Simulation summary

- Ca3Cu6Ga5 in Immm: r²SCAN electron-phonon resistivity at room temperature along the direction of highest conductivity 25.36 μΩ cm
- ScNiGa2 in Cmcm: r²SCAN electron-phonon resistivity at room temperature along the direction of highest conductivity 14.20 μΩ cm
- Mg3Rh4B2 in P2/m: r²SCAN electron-phonon resistivity at room temperature along the direction of highest conductivity 14.03 μΩ cm
- C54 TiGe2 in Fddd: r²SCAN electron-phonon resistivity at room temperature along the direction of highest conductivity 13.12 μΩ cm